Calculated properties

Sn at the coincidence interface of Cu(111) with Ta-terminated rock-salt TaN(111) (substituting on the most compressed Cu site, one solute atom per 0.72 nm², matched at 13:9 surface cells, rotated by 13.9°, TaN strained by -2.3% and -2.3%) was studied in DFT (r2SCAN) (remark: not checked against measurements; an idealized interface, with no sites tried inside the TaN; the partner has distorted), where its ΔE_seg (bulk Cu substitutional reference, negative = exothermic segregation) equals 0.62 eV.